Computed values

the reaction Al(iPr-amd)(CH3)* → Al(iPr-amd)* + CH3* on Al/Co-terminated CoAl(110), iPr-amd: N,N'-diisopropylacetamidinate
functional: rev-vdW-DF2
remark: this method missed its lab check; no saddle, as the path falls straight to the products
ΔE_max of the proposed path vs. adsorbed reactant: 0.12 eV

one S atom on free-standing graphene with a single C vacancy
functional: rev-vdW-DF2 on r²SCAN+rVV10 geometries
remark: r2SCAN+rVV10 missed the one such barrier measured; only between two bound sites, not for getting free; partly strain, at r2SCAN+rVV10's lattice constant
ΔE‡ for passage through the sheet (from the landing site): 2.55 eV

low quartz (SiO₂), aluminum–nitrogen defect pair (Al_Si–N_O), charge 0, C1 symmetry, atom: the defect's N, with 1 Si and 1 Al as neighbours
functional: r2SCAN
angle at the nitrogen atom between its bonds to Si and Al: 149 °

addition MoO₂Br₂(g) + H₂(g) → Mo(OH)₂Br₂(g)
functional: transition-state theory with Eckart tunneling on r²SCAN-D4//ωB97X-D3(BJ)
remark: not checked against measurements; needs a change of spin, so may be far slower; may be far slower at low pressure; a path in another spin may be far faster
log₁₀ k∞ at 100 °C (singlet PES, k∞ in cm³ molec⁻¹ s⁻¹): -38.3
log₁₀ k∞ at 200 °C (singlet PES, k∞ in cm³ molec⁻¹ s⁻¹): -33.7
log₁₀ k∞ at 300 °C (singlet PES, k∞ in cm³ molec⁻¹ s⁻¹): -30.2
log₁₀ k∞ at 400 °C (singlet PES, k∞ in cm³ molec⁻¹ s⁻¹): -27.7